First-principles data

Within LAK on r2SCAN geometries, F-43m InSb containing 2.3×10²⁰ cm⁻³ of Zn_In defects (1.56% of In sites) (periodically arranged neutral impurities, cell dimensions from r2SCAN+rVV10 for the undoped crystal, no spin-orbit interaction) (remark: not checked against measurements) is found to have a shift of the valence band edge on doping (aligned at the host's cores) of 0.028 eV, a spectral weight kept by the valence band edge of 99 %, a share of the valence band edge on Zn of 0.5 %, a shift of the conduction band edge on doping (aligned at the host's cores) of 0.021 eV, a spectral weight kept by the conduction band edge of 100 % and a share of the conduction band edge on Zn of 0.5 %.
The reaction Si-O + HCl → Si-Cl + H-O of one molecule with one Si-O bond in H-containing amorphous SiOCN (11 at.% H, simulated as Si40O40N18C10H14) (attack at Si 4-fold coordinated by O, leaving O 2-fold coordinated by Si with a 144° bond angle, one 1.63 Å bond chosen for low TS and product energies) was studied in transition-state theory on r2SCAN+rVV10 (remark: not checked against measurements; the glass is a bond-switching model; no tunnelling or back reaction), where its log10 of the prefactor in s⁻¹ (including the zero-point term, 25 °C) equals 11.3, its log10 of the rate constant in s⁻¹ (once the molecule is beside the bond, 400 °C) equals 4.6, its log10 of the rate per bond in s⁻¹ (in equilibrium with the gas at 1 bar, 400 °C) equals 1.9, its log10 of the prefactor in s⁻¹ (including the zero-point term, 400 °C) equals 11.3, its log10 of the rate constant in s⁻¹ (once the molecule is beside the bond, 900 °C) equals 7.4 and its log10 of the rate per bond in s⁻¹ (in equilibrium with the gas at 1 bar, 900 °C) equals 3.3.
the reaction Nb(CH3)3Cl2* → Nb(CH3)2Cl2* + CH3* on Si-terminated NbSi2(10-12) precovered with 13.7 Si per nm² (1.53 nm² cell) was studied in harmonic transition-state theory on r2SCAN+rVV10//rev-vdW-DF2 (remark: the same calculation in rev-vdW-DF2 missed its lab check on clean surfaces' barriers; an adsorbed state may be short-lived; a ligand has nearly left the adsorbed molecule; the layer has a lower arrangement that the search missed; the barrier may be too high, as the path starts above the reactants' lowest state; may be too fast, as any rise to the separated fragments isn't counted), where its log10 of the forward rate constant in s⁻¹ (200 °C) equals 2.0, its log10 of the forward rate constant in s⁻¹ (300 °C) equals 3.7 and its log10 of the forward rate constant in s⁻¹ (400 °C) equals 4.8.
Within PBEsol on HSE06 geometries, N on O's site next to Zn on Al's site in alpha-Al2O3 in R-3c (charge +1, spin 1/2, about C1 symmetry, nucleus: Al with 5 O at 1.86 to 1.96 Å and 1 N at 2.03 Å, 2.03 Å from the atom with the most spin) (remark: this charge is never the stable one) is found to have a quadrupole coupling eQVzz/h of ²⁷Al of 3.25 MHz and a net spin on the atom (in its Voronoi cell) of -0.003 electrons.
Mg6 cluster adsorbed on clean ZrN(100) (most stable configuration found, no reaction with the surface) was studied in r2SCAN+rVV10 (remark: this method missed its lab check; a larger cell may hold a lower, longer shape; the program warned about an electronic state), where its energy to detach one atom as an isolated adatom equals 1.00 eV.
An oxygen-for-phosphorus substitution paired with an indium vacancy in InP (charge -1, spin 1/2, about Cs symmetry, nucleus: P with 4 In at 2.56 to 2.58 Å, 4.06 Å from the atom with the most spin, mean of 2 alike) was studied in r2SCAN on HSE06 geometries, where its net spin on the atom (in its Voronoi cell) equals 0.044 electrons.
Sc on Si's site next to Si on C's site in 4H-SiC in P63mc (4H polytype, charge +3, on the Si site with 4 C at 1.88 to 1.89 Å and the C site with 4 Si at 1.89 Å, atom: C with 5 Si at 1.91 to 2.00 Å, 1.9 Å from the defect) was studied in DFT (r2SCAN), where its Bader charge of C (ground state) equals -2.83 e and its change in the Bader charge of C (from the perfect crystal) equals -0.10 e.
Within HSE06 on r2SCAN geometries, an In atom (bonded to 5 O; 3.38 Å from the defect) at an O vacancy holding two H (charge 0; as two H on metals; the missing O was bonded to 4 Zn; nearest metals Zn at 1.9 Å, Zn at 1.9 Å, Zn at 2.3 Å, Zn at 2.4 Å and Zn at 3.1 Å) in In-Zn-O in the amorphous phase (In:Zn at. ratio 1:5) (remark: such values missed their lab check, which had only other elements; a learned potential made the glass) is found to have a quadrupole coupling C_Q of ¹¹⁵In of -163 MHz.
An O atom (bonded to 1 Zr at 2.05 Å, 2 Hf at 2.08 to 2.20 Å and 1 La at 2.73 Å; bonded to the added La; 2.8 Å into the orthorhombic Hf0.5Zr0.5O2 from the interface) at an O vacancy with 2 La in place of Zr and Hf beside it (charge 0; 0.8 Å into the orthorhombic Hf0.5Zr0.5O2 from the interface) in a stack of o-Hf0.5Zr0.5O2(100) on a-SiO2 was studied in r2SCAN ΔSCF on HSE06 geometries (remark: atoms' shifts narrowly missed their lab check; one small model of the interface; the alloy is an ordered stand-in), where its core-level O 1s binding-energy shift (relative to the mean line inside the orthorhombic Hf0.5Zr0.5O2 without the defect) equals -0.22 eV.
a bilayer of SnSSe (Se-Sn-S from the bottom) on SnS2 in AbC BaC stacking (sites lettered from the bottom, anions in capitals, strained to a common lattice) was studied in rev-vdW-DF2 (remark: not checked against measurements), where its valence band maximum relative to the vacuum above equals -6.384 eV and its conduction band minimum relative to the vacuum above equals -5.795 eV.
Within PBEsol ΔSCF on r2SCAN geometries, an aluminum-for-zirconium substitution paired with a lanthanum-for-zirconium substitution in ZrHfO4 in Pc (polar orthorhombic phase, Hf and Zr in alternate (001) planes, charge -2, atom: O with 2 Hf at 2.02 to 2.18 Å and 1 Zr at 2.05 Å, 2.9 Å from the defect) (remark: such values missed their lab check) is found to have a core-level O 1s binding-energy shift (relative to the same site in the perfect crystal) of -1.02 eV and a core-level O 1s binding-energy shift (relative to the mean over O's sites in the perfect crystal) of -0.80 eV.
An O atom (bonded to 3 In; to 4 In without the defect; 3.60 Å from the defect) at interstitial H (charge -1; as a hydroxyl; nearest metals In at 2.6 Å, In at 2.7 Å, In at 2.7 Å, In at 2.8 Å and In at 2.9 Å) in In2O3 in the amorphous state was studied in HSE06 on r2SCAN geometries (remark: such values missed their lab check; a learned potential made the glass; it may ionize in a larger cell; metals trap two of the electrons, and in HSE06 such forms are almost never as stable as charge +1; includes a lasting rearrangement of the glass), where its quadrupole coupling C_Q of ¹⁷O equals -5.13 MHz.